{"compound": "Ho2EuWB7", "space_group": "Cmcm", "method": "PBE+U", "volume [Å³/atom]": 12.1}
{"compound": "MnCoPd3Ni3", "space_group": "P-4m2", "system": "+3% biaxial strain in the (100) plane", "method": "PBE", "net magnetic moment [μB/atom]": 1.07}